{"compound": "CaAl2O4", "space_group": "P21/m", "system": "H substituting for O (site 3 of 4), 6.25% H", "method": "HSE06", "a [angstrom]": 5.554, "length of lattice vector b [angstrom]": 3.764, "unit cell dimension c [angstrom]": 7.156, "average distance from the dopant site to its 2 nearest neighbors [angstrom]": 1.886, "volume change per atom [%]": 1.472}
{"compound": "Zr4NiAg", "space_group": "P4/mcc", "system": "(101) face, 4.1 Å thick film", "method": "WC", "work function φ [eV]": 3.1}
{"compound": "Pb7STe6", "space_group": "C2/m", "system": "neutral Pb vacancy (site 3 of 4), 42-atom supercell, referenced to the pure elements", "method": "GGA-PBEsol", "formation energy [eV]": 2.0}
{"compound": "PdAu2Sn3", "space_group": "R-3c", "method": "SevenNet-l3i5 (machine-learned potential)", "Voigt–Reuss–Hill shear modulus [GPa]": 17.21, "VRH-averaged elastic modulus E [GPa]": 47.99, "C11 [GPa]": 95.98, "C12 [GPa]": 68.94, "C13 [GPa]": 61.95, "C33 [GPa]": 105.9}